{"compound": "monoclinic Ti₂ZnAl₃", "space_group": "No. 10", "method": "DFT-HSE06", "volume [Å³/atom]": 16}
{"compound": "trigonal Y₃Pd₂Zn(101̄0)", "space_group": "No. 164", "system": "film 4.3 angstroms in thickness", "method": "DFT-HSE06", "remark": "doubtful: it includes the strain energy of another functional's geometry", "surface energy [J/m2]": 1.2}